Calculated properties

Os incorporated on the Mg sublattice in MgO (charge -1, spin 1/2, about D4h symmetry, nucleus: Mg with 6 O at 1.90 to 2.13 Å, 4.33 Å from the atom with the most spin, mean of 2 alike) was studied in DD-PBE0 on HSE06 geometries (remark: the isotropic part lacks core polarization), where its ²⁵Mg isotropic hyperfine coupling constant equals -8.67 MHz and its ²⁵Mg axial hyperfine parameter b (A∥ = a + 2b) equals -0.53 MHz.

Mg incorporated on the Ga sublattice next to Mg incorporated on the Ga sublattice in GaN (charge -1, spin 1/2, about Cs symmetry, nucleus: Mg with 4 N at 2.01 to 2.10 Å, part of the defect, 2.1 Å from the atom with the most spin) was studied in PBEsol on HSE06 geometries (remark: the isotropic part lacks core polarization), where its ²⁵Mg isotropic hyperfine coupling constant equals 2.66 MHz and its ²⁵Mg axial hyperfine parameter b (A∥ = a + 2b) equals -0.82 MHz.